Calculated properties

Crystal	Symmetry	System	Functional	Result	lab value
Sc4GeSe3	R-3m	-	r²SCAN+rVV10	ρ_calc 4.97 g/cm^3; ΔE vs. competing phases 41 meV/atom; crystal binding energy relative to isolated atoms 5.28 eV per atom; DOS at EF 0.40 per eV per atom	-
BC4LiN4	P-43m, no. 215	-	r²SCAN	ρ_calc 1.22 g/cm^3; ΔE vs. competing phases 445 meV/atom; crystal binding energy relative to isolated atoms 5.76 eV per atom	density 1.228 g/cm³ (cubic, calculated from X-ray cell)
Cs2RuO4	Pnma	neutral O vacancy	r²SCAN	vacancy-induced change in total magnetic moment 0.00 μB	-
ZnNiF6	R-3	(01-12) surface, no spin	r²SCAN	specific surface energy 0.42 J/m^2	-